First-principles data

DFT (r2SCAN) run on Zr-Rh-Ir compound ZrRh4Ir (space group No. 216), (111) facet (remark: perhaps lowered by a distortion) finished: surface energy = 1.72 J/m2
DFT (r2SCAN) run on CoNiAs (space group Amm2), (111) surface finished: surface energy = 1.19 J/m2
DFT (r2SCAN) run on Nb4VN5 (space group P63/mmc), (10-10) surface finished: surface energy = 2.67 J/m2
DFT (r2SCAN) run on LiClO4 (space group Pnma), (110) surface finished: surface energy = 0.19 J/m2